DFT results

We ran rev-vdW-DF2 on the band of the bend of CH bonded to two C and Ru (mixed with the C-C stretch of CH bonded to two C and Ru; the highest in wavenumber of 6 such; 2 modes per cell) at the reacting site before the step C5H5* → C5H4* + H* (earlier: Cp is adsorbed alone) on clean Ru(0001) (1.0 nm² cell) (remark: not checked against measurements) and found that its infrared intensity (per cell, field normal to the surface) is 0.0 km/mol.

When the band of the symmetric C-H stretch of CH3 bonded to Ga (2 modes per cell) at the reacting site after the step O-SiMe3* + GaMe3 → O-GaMe2* + SiMe4 (earlier: SiMe3(NMe2) binds at O-H and loses NMe2 as HNMe2) on α-cristobalite SiO2(101) with 4.9 single silanols per nm² (1.6 nm² cell) is calculated with PBEsol (remark: not checked against measurements; the product may have lower forms; rough, from few k-points), the infrared intensity (per cell, summed over both in-plane directions) is 5.1 km/mol.

We ran r2SCAN+rVV10 on the band of the wag of H bonded to two Si (mixed with the rock of SiH2 bonded to Ge and Si; wag of SiH2 bonded to Si; one mode per cell) at the reacting site after the step Si2H6(g) → Si2H5* + H* (at the two atoms of one dimer (bare Si and bare Ge)) on clean (2 × 1) Si(001) surface (2.4 nm² cell) (remark: not checked against measurements; the product may have lower forms) and found that its infrared intensity (per cell, field normal to the surface) is 1.9 km/mol.

We ran PBEsol on the band of the antisymmetric N-H stretch of NH2 bonded to two Hf (3 modes per cell) at the reacting site before the step N-H* + HfCl4 → N-HfCl3* + HCl on aminated monoclinic HfO2(001) bearing 3.8 μ-NH2 and 3.8 μ-OH per nm² (1.1 nm² cell) (remark: not checked against measurements; rough, from few k-points) and found that its infrared intensity (per cell, summed over both in-plane directions) is 12 km/mol.

When the band of the bend of CH bonded to two C, Ir and Pt (the 3rd highest in wavenumber of 4 such; one mode per cell) at the reacting site after the step Pt(MeCp)Me3 → C9H15Pt* + H* (Pt(MeCp)Me3 dissociates at a C-H bond of the ring's methyl) on Ir(111), with a quarter layer of O in fcc hollows (2×2) (1.0 nm² cell) is calculated with PBEsol (remark: not checked against measurements; the product may have lower forms), the infrared intensity (per cell, field normal to the surface) is 1.4 km/mol.

We ran rev-vdW-DF2 on the band of the O-H stretch of OH bonded to Ga (one mode per cell) at the reacting site before the step O-HfCl3* + H2O → O-HfCl2(OH)* + HCl (earlier: HfCl4 binds at O-H and loses Cl as HCl) on amorphous InGaZnO4 with 6.9 OH per nm² (1.2 nm² cell) (remark: not checked against measurements; one small patch, and a learned potential made the glass; other bonds also changed, which the equation doesn't show) and found that its infrared intensity (per cell, field normal to the surface) is 11 km/mol.

When the band of the bend of OH bonded to two Al (the 2nd highest in wavenumber of 3 such; one mode per cell) at the reacting site before the step O-H* + HfCl4 → O-HfCl3* + HCl on a-Al2O3 with 7.2 surface OH sites per nm² (1.1 nm² cell) is calculated with PBEsol (remark: not checked against measurements; one small patch, and a learned potential made the glass; other bonds also changed, which the equation doesn't show; rough, from few k-points), the infrared intensity (per cell, summed over both in-plane directions) is 79 km/mol.